Calculated properties

Crystal, Space group, System, Functional, Remark, Result
CuHgPuO5, "C2/c, no. 15", -, r2SCAN+U, -, modulus of the mercury nuclear quadrupole coupling e²Qq/h 551 MHz; highest nuclear quadrupole resonance frequency of mercury 284 MHz
Pd4AuSe, "C2/c, no. 15", -, r²SCAN, -, EFG V_zz (Au) 3.22 ×10²¹ V/m²; EFG asymmetry parameter η at the Au site 0.40; modulus of the gold nuclear quadrupole coupling e²Qq/h 42.6 MHz; highest nuclear quadrupole resonance frequency of gold 21.8 MHz
CrCoNi2, Pmmn, -, r2SCAN + spin-orbit coupling, -, Cr orbital moment for magnetization along the c axis 0.002 Bohr magnetons; Ni orbital moment for magnetization along the c axis 0.016 Bohr magnetons; local orbital moment on Cr for spin quantisation along the a axis 0.003 Bohr magnetons; local orbital moment on Co for spin quantisation along the a axis 0.070 Bohr magnetons; local orbital moment on Ni for spin quantisation along the a axis 0.018 Bohr magnetons
IrCuZn, C2/m, 193Ir Mössbauer spectrum, r²SCAN, -, Mössbauer quadrupole splitting of iridium -1.57 mm/s; EFG V_zz (Ir) -9.38 ×10²¹ V/m²; EFG asymmetry parameter η at the Ir site 0.74
tetragonal Pb2ZrTiO6(110) [perovskite (100)]/tetragonal Cu2ZnSnSe4(100) heterojunction, -, -, r2SCAN+rVV10 with HSE06 band edges, this method missed its lab check, conduction band lineup (Pb2ZrTiO6 measured from Cu2ZnSnSe4) 2.09 eV
iridarsenite (IrAs2), "P2_1/c, no. 14", at the r²SCAN equilibrium geometry, G₀W₀@PBE, -, theoretical direct band gap 1.24 eV
Pd7Ag4Au, "P-1, no. 2", 197Au Mössbauer spectrum, r²SCAN, -, Mössbauer quadrupole splitting of gold 0.39 mm/s; EFG V_zz (Au) 3.54 ×10²¹ V/m²; EFG asymmetry parameter η at the Au site 0.43
BeS, "P6_3mc, no. 186", -, r²SCAN, -, refractive index for light polarized perpendicular to the c axis 2.224; n (E ∥ c) 2.228